Computed values

Q: What does r²SCAN give for the (110) surface of Cu2HgSnS4 in I-42m (ending in HgSnS2 over S)?
A: The work function is 5.21 eV.

Q: What does r²SCAN give for the YBi12O20(110) surface in I23 (terminated by Bi over 2 O)?
A: The work function is 4.49 eV.

Task: estimate the r²SCAN result for the (110) surface of UCu4Al8 in I4/mmm (ending in 2 Al over 2 Al and UCu2).
Answer: work function 4.33 eV

Q: What does r²SCAN give for the MnAuSb(111) surface in F-43m (terminated by Mn over Au)?
A: The work function is 3.94 eV.

Task: estimate the r²SCAN result for the (110) surface of WFe4Pt in F-43m (ending in 2 Fe over WFe2Pt).
Answer: work function 3.97 eV

Q: What does r²SCAN give for the Heusler TbAg2In(111) surface (terminated by half a plane of Ag over Tb)?
A: The work function is 3.44 eV.

Task: estimate the r²SCAN result for the CuCrSe2(10-14) surface in R3m (terminated by half a plane of Cu over Se).
Answer: work function 5.13 eV

Q: What does r²SCAN give for the (001) surface of La4NiSn8 in Pmm2 (ending in Sn over La, 2 Sn, La, Sn, Sn, La and Ni)?
A: The work function is 3.17 eV.

Task: estimate the r²SCAN result for the Mo2CoB2(112) surface in Immm (terminated by B over Mo).
Answer: work function 4.88 eV

Task: estimate the r²SCAN result for the Ni2FePdO6(01-12) surface in R3 (terminated by 2 O over NiPd).
Answer: work function 5.65 eV

Q: What does r²SCAN give for the delafossite EuCuO2(10-11) surface (terminated by half a plane of O over Eu)?
A: The work function is 3.71 eV.

Task: estimate the r²SCAN result for the Ba3Au2In4(20-1) surface in C2/m (terminated by Ba over In).
Answer: work function 2.89 eV

Q: What does r²SCAN give for the Sc2Cu2Zn3(001) surface in C2/m (terminated by half a plane of Zn over Sc)?
A: The work function is 3.90 eV.

Q: What does r²SCAN give for the L12 Ti3Hg(111) surface (terminated by Ti3Hg over Ti3Hg)?
A: The work function is 4.40 eV.

Q: What does r²SCAN give for the (101) surface of MgMnGe in P4/nmm (ending in Mg over Mn)?
A: The work function is 3.21 eV.

Q: What does r²SCAN give for the IrSb2(100) surface in P21/c (terminated by Sb over Ir)?
A: The work function is 4.73 eV.